DFT results

We ran DFT (r2SCAN) on trigonal F9 Li1 Mn2 (P321) and found that its magnetization M is 0.0 μ_B/atom.
When tetragonal Fe2 Nb1 Rh3 (P-4m2) is calculated with DFT (r2SCAN), the average volume per atom is 14 A^3/atom.